First-principles data

thiophene adsorbed on Si(100)-(2×1), with one Cl on each dimer atom, coverage 0.85 per nm², intact / rev-vdW-DF2//r2SCAN+rVV10 (remark: not checked against measurements) / adsorption energy, defined as E(adsorbate/surface) − E(surface) − E(free adsorbate): -0.25 eV
adsorbed O2 on a bare α-MoO3 (010) surface, coverage 0.77 per nm², intact / ωB97M-V//r2SCAN+rVV10 (remark: not checked against measurements) / adsorption energy, defined as E(adsorbate/surface) − E(surface) − E(free adsorbate): -0.12 eV
Ni(iPr-dad)2 adsorbed on Ni-terminated δ-Ni2Si(100) (axes b < a < c), iPr-dad: 1,4-diisopropyl-1,4-diazabutadiene / rev-vdW-DF2 (remark: this method missed its lab check) / energy of adsorption (negative = exothermic): -2.17 eV / E_f (vs. Ni(s), CH4(g), NH3(g), H2(g)): 13.58 eV
adsorbed Al(C2H5)3 on the Al/Ni-terminated (110) surface of NiAl at a cyclopentadienyl precoverage of 1.8 nm⁻², 1.64 nm² cell / RPBE//rev-vdW-DF2 (remark: the same calculation in rev-vdW-DF2 missed its lab check on clean surfaces) / energy of adsorption (negative = exothermic): 0.53 eV
MoOBr on Mo(111) / rev-vdW-DF2 (remark: this method missed its lab check) / energy of adsorption (negative = exothermic): -7.02 eV / E_f (vs. Mo(s), HBr(g), H2O(g), H2(g)): -3.63 eV
H2O on F/H-terminated AlN(10-10) (one F atop every surface Al, one H atop every surface N), coverage 1.08 per nm², intact / RPBE-D3//r2SCAN+rVV10 (remark: not checked against measurements) / adsorption energy, defined as E(adsorbate/surface) − E(surface) − E(free adsorbate): -0.58 eV
Ru(0001) with adsorbed H2O and no other surface species or termination layer, coverage 0.99 per nm², intact / RPA@PBEsol//r2SCAN+rVV10 (remark: this method missed its lab check) / adsorption energy, defined as E(adsorbate/surface) − E(surface) − E(free adsorbate): -0.46 eV
Al(C2H5)3 on the Al-terminated (100) surface of RuAl / rev-vdW-DF2 (remark: this method missed its lab check) / energy of adsorption (negative = exothermic): -1.69 eV / formation energy, ΔE_form, using solid Al, CH4 gas and H2 gas as references: 2.72 eV
acetic acid adsorbed on fluorinated bixbyite In2O3(111), with 3.4 bridging F per nm², coverage 0.56 per nm², intact / r2SCAN+rVV10 (remark: not checked against measurements) / adsorption energy, defined as E(adsorbate/surface) − E(surface) − E(free adsorbate): -1.59 eV
benzaldehyde adsorbed on amorphous SiO2 with 2.1 OSiMe3 and 2.1 OH per nm², coverage 0.69 per nm², intact / RPBE-D3//r2SCAN+rVV10 (remark: not checked against measurements; one small patch, and a learned potential made the glass; the surface is metastable, as it has a lower form; at best metastable, as a reacted form is lower in r2SCAN+rVV10) / adsorption energy, defined as E(adsorbate/surface) − E(surface) − E(free adsorbate): -0.69 eV
AlMe2Cl adsorbed on fluorinated α-Al2O3(0001), with 5.1 terminal F and 5.1 bridging F per nm², coverage 0.73 per nm², intact / r2SCAN+rVV10 (remark: not checked against measurements; counts from the monomer, though the vapour can be largely dimers) / adsorption energy, defined as E(adsorbate/surface) − E(surface) − E(free adsorbate): -1.77 eV
atomic F adsorbed on bare tetragonal W2N(001), of the β-Mo2N type, coverage 0.68 per nm² / RPBE (remark: the same calculation in r2SCAN+rVV10 missed its lab check; the clean slab may have lower forms; the surface is metastable, as it has a lower form; a bond of the surface opens) / adsorption energy, defined as E(adsorbate/surface) − E(surface) − E(free adsorbate): -5.03 eV / E_ads (vs. ½ F2): -4.04 eV
AlClI2 adsorbed on Al-terminated θ-CuAl2(001) / rev-vdW-DF2 (remark: this method missed its lab check) / energy of adsorption (negative = exothermic): -2.11 eV / E_f (vs. Al(s), HCl(g), HI(g), H2(g)): -4.91 eV
adsorption system BH2OC(CF3)(CHC(CF3)(O)) on rhodium (111) / rev-vdW-DF2 (remark: this method missed its lab check; a bond is so stretched that an adsorbate may be little more than its pieces; some starts fell apart, so it may be short-lived) / energy of adsorption (negative = exothermic): -2.39 eV / formation energy w.r.t. BH3(g), H2O(g), CH4(g), HF(g) and H2(g): 5.80 eV
MoO2Cl2 on the Si-terminated (110) surface of Mo5Si3 / r2SCAN+rVV10//rev-vdW-DF2 (remark: the same calculation in rev-vdW-DF2 missed its lab check) / energy of adsorption (negative = exothermic): -3.02 eV / E_f (vs. Mo(s), HCl(g), H2O(g), H2(g)): -3.34 eV
atomic Cl adsorbed on Ni/Si-terminated NiSi(111) precovered with 6.9 Cl per nm², 1.16 nm² cell / RPBE//rev-vdW-DF2 (remark: the same calculation in rev-vdW-DF2 missed its lab check on clean surfaces; the layer rearranges into a higher form than its reference, and a lower one may exist) / energy of adsorption (negative = exothermic): -2.40 eV / ΔΔE_ads vs. clean surface (positive = weaker binding): 1.05 eV